{"compound": "Ce3ScHf2P6", "space_group": "C2/m, #12", "method": "r2SCAN", "Vzz(Sc) [×10²¹ V/m²]": -0.69, "ηQ(Sc)": 0.08, "abs(CQ) for Sc [MHz]": 3.67, "highest zero-field quadrupole resonance frequency of the Sc nuclei [MHz]": 0.786, "Vzz(Hf) [×10²¹ V/m²]": -2.68, "ηQ(Hf)": 0.10}
{"compound": "Na2CuNiF6", "space_group": "P21/c, #14", "method": "r2SCAN+U", "Vzz(Na) [×10²¹ V/m²]": 0.69, "ηQ(Na)": 0.85, "abs(CQ) for Na [MHz]": 1.73, "highest zero-field quadrupole resonance frequency of the Na nuclei [MHz]": 0.963, "Vzz(Cu) [×10²¹ V/m²]": -26.1, "ηQ(Cu)": 0.19}
{"compound": "NaTlCeF6", "space_group": "P-31c", "method": "r2SCAN", "Vzz(Na) [×10²¹ V/m²]": 0.30, "ηQ(Na)": 0.00, "abs(CQ) for Na [MHz]": 0.762, "highest zero-field quadrupole resonance frequency of the Na nuclei [MHz]": 0.381, "Vzz(Tl) [×10²¹ V/m²]": -0.54, "ηQ(Tl)": 0.00}
{"compound": "SrLaRh5As2", "space_group": "P4/mmm", "method": "r2SCAN", "Vzz(Sr) [×10²¹ V/m²]": -7.29, "ηQ(Sr)": 0.00, "abs(CQ) for Sr [MHz]": 53.8, "highest zero-field quadrupole resonance frequency of the Sr nuclei [MHz]": 8.96, "Vzz(La) [×10²¹ V/m²]": -5.41, "ηQ(La)": 0.00}
{"compound": "Sr2PtGeN", "space_group": "P21/m", "method": "r2SCAN", "Vzz(Ge) [×10²¹ V/m²]": 10.0, "ηQ(Ge)": 0.87, "abs(CQ) for Ge [MHz]": 47.6, "highest zero-field quadrupole resonance frequency of the Ge nuclei [MHz]": 7.42, "Vzz(N) [×10²¹ V/m²]": 2.26, "ηQ(N)": 0.26}
{"compound": "Sr2AgZnN", "space_group": "P21/m, #11", "method": "r2SCAN", "Vzz(N) [×10²¹ V/m²]": 2.02, "ηQ(N)": 0.15, "abs(CQ) for N [MHz]": 0.999, "highest zero-field quadrupole resonance frequency of the N nuclei [MHz]": 0.786}
{"compound": "La8ZnIn2", "space_group": "C2/m, #12", "method": "r2SCAN", "Vzz(Zn) [×10²¹ V/m²]": -0.96, "ηQ(Zn)": 0.62, "abs(CQ) for Zn [MHz]": 2.85, "highest zero-field quadrupole resonance frequency of the Zn nuclei [MHz]": 0.802, "Vzz(In) [×10²¹ V/m²]": -5.73, "ηQ(In)": 0.68}
{"compound": "Li2AcInS4", "space_group": "I-42m, #121", "method": "r2SCAN", "Vzz(Li) [×10²¹ V/m²]": 0.24, "ηQ(Li)": 0.00, "abs(CQ) for Li [MHz]": 0.237, "highest zero-field quadrupole resonance frequency of the Li nuclei [MHz]": 0.118, "Vzz(In) [×10²¹ V/m²]": 0.78, "ηQ(In)": 0.00}
{"compound": "Y6Al2SiS14", "space_group": "P3", "method": "r2SCAN", "Vzz(Si) [×10²¹ V/m²]": -0.23, "ηQ(Si)": 0.00}
{"compound": "La3Ru4Ga4", "space_group": "I-43m, #217", "method": "r2SCAN", "Vzz(La) [×10²¹ V/m²]": -18.6, "ηQ(La)": 0.00, "abs(CQ) for La [MHz]": 92.4, "highest zero-field quadrupole resonance frequency of the La nuclei [MHz]": 19.8, "Vzz(Ru) [×10²¹ V/m²]": -5.52, "ηQ(Ru)": 0.00}
{"compound": "Ba6AuN2", "space_group": "C2/m, #12", "method": "r2SCAN+rVV10", "Vzz(N) [×10²¹ V/m²]": 1.09, "ηQ(N)": 0.76, "abs(CQ) for N [MHz]": 0.539, "highest zero-field quadrupole resonance frequency of the N nuclei [MHz]": 0.507}
{"compound": "MgRhIn2", "space_group": "Cmcm, #63", "method": "r2SCAN", "Vzz(Mg) [×10²¹ V/m²]": -2.13, "ηQ(Mg)": 0.92, "abs(CQ) for Mg [MHz]": 10.2, "highest zero-field quadrupole resonance frequency of the Mg nuclei [MHz]": 2.74, "Vzz(Rh) [×10²¹ V/m²]": 2.37, "ηQ(Rh)": 0.66}